Calculated properties

Task: estimate the r2SCAN+rVV10 result for a single Cl atom adsorbed on a free-standing 2H-WS₂ monolayer at +4% biaxial strain (remark: not checked against measurements).
Answer: E_form (neutral, from Cl₂ gas) 0.47 eV